DFT (r2SCAN) run on wurtzite-derived GeMgN₂ finished: total magnetic moment per atom = 0.00 μ_B/atom
DFT (r2SCAN) run on Sc2Cu5Al5 (Pmmm) finished: formation enthalpy = -0.40 eV atom⁻¹
hybrid DFT (HSE06) run on O₁₀Sr₄Ti₃ (#139), temperature: 300 finished: component of the lattice thermal conductivity tensor along c at room temperature (DFT-HSE06, BTE) = 2.00 W/(m K)
anisotropic Eliashberg theory in r2SCAN run on GaGeTi (#63) finished: superconducting transition temperature from anisotropic Eliashberg theory in r2SCAN, including any correction for spin-orbit coupling = 0.6 K
DFT (r2SCAN) run on Bi₃Fe₄GdO₁₂ (#6) (remark: the magnetic order is undecided) finished: total magnetic moment per atom = 0.35 μ_B/atom
DFT (r2SCAN) run on Er₃Fe₅O₁₂ garnet finished: bulk elastic modulus = 172 GPa
DFT (r2SCAN) run on Ag₄Ge₂Sr (#65) finished: electron-phonon resistivity at room temperature along the direction of highest conductivity = 11.52 μΩ-cm
DFT (r2SCAN) run on HfN₃Ti₂(105) surface (#71) finished: surface energy per unit area = 1.86 J/m2